First-principles data

| compound | case | method | remark | ΔE_seg from layer 6 to layer 2, negative when the atom prefers layer 2 [eV] |
|---|---|---|---|---|
| GaN(0001) surface with hydrogen adatoms | neutral As atom on N's site, H on 3 of every 4 surface atoms, 1.05 nm² slab cell | rev-vdW-DF2//r²SCAN+rVV10 | r2SCAN+rVV10 missed its lab check | -1.54 |